{"formula": "rutile MgF2", "case": "interstitial tungsten atom (W_{i})", "xc": "DD-RSH-CAM", "nearest-neighbour distance dNN of W (neighbour: F), charge +6 [Å]": 1.80, "nearest-neighbour distance dNN of W (neighbour: F), charge +5 [Å]": 1.85, "nearest-neighbour distance dNN of W (neighbour: F), charge +4 [Å]": 1.93, "nearest-neighbour distance dNN of W (neighbour: F), charge +3 [Å]": 2.00, "nearest-neighbour distance dNN of W (neighbour: F), charge +2 [Å]": 2.06, "nearest-neighbour distance dNN of W (neighbour: F), charge +1 [Å]": 2.12}